1. cubic Dy2O3, Si substitutional on O (Si_O): r2SCAN with HSE06 band edges (remark: an unsure finite-size correction) 0–0 transition energy for hole capture starting from charge state +3 3.27 eV, reorganization energy for hole capture by the q = +3 defect 0.95 eV, avg. phonon energy (h⁺ capture at q = +3) 50 meV, Huang–Rhys factor S (lower bound, hole capture, q = +3) 19.1, classical hole capture barrier (q = +3) 1.41 eV, PL band width W(300 K) for hole capture by the +3 state 0.59 eV
2. amorphous SiO2 with 4.1 OH per 100 Å² of surface, reaction RuCpEt(CO)2 → Ru(C5H5)Et(CO)* + CO (RuCpEt(CO)2 = dicarbonyl(cyclopentadienyl)(ethyl)ruthenium) at a full inhibitor layer of (dimethylamino)trimethylsilane (bound by SiMe3(NMe2) + H* → SiC3H9* + C2H7N; 2.8 per nm²), less one molecule per cell,, surface cell area 1.45 nm², p = 10 Pa: transition-state theory on rev-vdW-DF2//r2SCAN+rVV10 (remark: not checked against measurements; one patch of a glass that a learned potential made; the slab has a lower form; with estimated vibrations) log10(k/s⁻¹) from the adsorbed state at 250 °C -9.9
3. 8-formula-unit SrZrO3 perovskite supercell with 2 Ca substituted for Sr, unstressed P21/m structure, one quasi-random configuration, a ≤ b ≤ c in pseudocubic notation: r2SCAN+rVV10 (remark: this method missed its lab check) soft-mode frequency (E ∥ a) 111 cm-1, ω_soft (E ∥ b) 104 cm-1, soft-mode frequency (E ∥ c) 213 cm-1, soft-mode fraction of the ionic dielectric tensor component ε_ion,aa 0.33, fraction of the b-axis ionic permittivity due to the soft mode 0.11, soft-mode fraction of the ionic dielectric constant along c 0.30
4. MoO((CH3)3CN)* → Mo((CH3)3CN)* + O* on Mo(321): rev-vdW-DF2 (remark: this method puts whole depositions too far uphill) ΔE_rxn (species adsorbed separately) 0.13 eV
5. SiC adsorbed on the Rh(211) surface: rev-vdW-DF2 total net Bader charge summed over the adsorbate atoms 0.18 e, work function shift on adsorption at 1 adsorbate per 1.07 nm² 0.02 eV, upper end of the adsorbate's harmonic vibrational spectrum 588 cm-1
6. SnO2 (P42/mnm) with Bi on 4.17% of the Sn sites (1.1×10²¹ cm⁻³), periodic array of neutral dopants, at the undoped r2SCAN lattice, no spin-orbit coupling: HSE06 on r2SCAN geometries (remark: not checked against measurements; one dopant per cell can't show mixed charge states) no. of free carriers per dopant (host conduction or valence band) 0.00
7. rutile TiO2 with 1 Ti replaced by Be and 2 O by F in a supercell of 8 formula units, most stable configuration found, cell and ions fully relaxed, Cm symmetry, ideal rutile axes (a ≤ b): PBEsol on r2SCAN+rVV10 geometries (remark: not checked against measurements) average Born effective charge of Ti along the a axis 5.66 e, ⟨Z*_bb⟩ of Ti 5.58 e, Born effective charge along c averaged over all Ti ions 6.98 e, average Born effective charge of Be along the a axis 2.41 e, ⟨Z*_bb⟩ of Be 1.75 e, Born effective charge along c averaged over all Be ions 2.77 e
8. interstitial H at the coincidence interface of B20 CoSi(001) with Ti(0001), most stable site, 1 solute atom per 1.15 nm² of interface area, commensurate at 6:15 surface cells, rotation 0°, ε(Ti) = 3.4% and -0.5%: r2SCAN (remark: an idealized interface, with no sites tried inside the Ti; the partner has distorted; the host has moments that may be an artifact; the interface was relaxed in a higher electronic state) shortest H-Ti distance from the solute 1.85 angstrom, Hirshfeld spin moment of the H solute 0.01 μ_B, site volume of the H solute from Voronoi tessellation 10.7 Å3
9. gas-phase dissociation GeF4(PMe3)⁺ (in loosely held pieces) → GeF3(PMe3)⁺ (as loosely held pieces) + F: ωB97M-V//ωB97X-D3(BJ) (remark: not checked against measurements) energy change on dissociation at 0 K 1.78 eV
10. amorphous indium gallium zinc oxide with an atomic ratio of In:Ga:Zn = 3:1:1, In atom (bonded to 5 O; 3.69 Å from the defect) at an O vacancy holding one H (charge -1; as H on metal; the missing O was bonded to 2 In and 1 Zn; nearest metals Ga at 1.1 Å, Zn at 1.8 Å, Zn at 2.0 Å, In at 3.3 Å and Zn at 3.4 Å): r2SCAN (remark: such values missed their lab check, which had only other elements; a learned potential made the glass; it may ionize in a larger cell; metals trap two of the electrons, and in HSE06 such forms are almost never as stable as charge +1) ¹¹⁵In nuclear quadrupole coupling constant (C_Q) -285 MHz, EFG tensor asymmetry 0.53
11. CH3O/IrSi(011), Si-terminated (axes b < a < c), 1.57 nm² surface supercell: RPBE//rev-vdW-DF2 (remark: not checked against measurements) coverage-dependent average formation energy per adsorbate, θ = 0.6 nm⁻², relative to CH4, H2O and H2 in the gas phase 0.35 eV, coverage-dependent average formation energy per adsorbate, θ = 2.5 nm⁻², relative to CH4, H2O and H2 in the gas phase 0.37 eV, coverage-dependent average formation energy per adsorbate, θ = 3.8 nm⁻², relative to CH4, H2O and H2 in the gas phase 0.38 eV, coverage-dependent average formation energy per adsorbate, θ = 5.1 nm⁻², relative to CH4, H2O and H2 in the gas phase 0.40 eV
12. a-In-Zn-O (cation ratio In:Zn = 1:3), O atom (bonded to 1 In and 3 Zn; 3.47 Å from the defect) at an O vacancy (charge 0; the missing O was bonded to 2 In and 2 Zn; nearest metals Zn at 1.6 Å, In at 2.0 Å, Zn at 2.2 Å, In at 2.6 Å and Zn at 2.7 Å): r2SCAN (remark: not checked against measurements; a learned potential made the glass; it may ionize in a larger cell; with the core hole its sign may differ) O 1s binding energy shift in the initial-state approximation, relative to the O mean in the pristine film 0.03 eV, initial-state O 1s core-level binding energy shift relative to the same atom in the defect-free structure -0.09 eV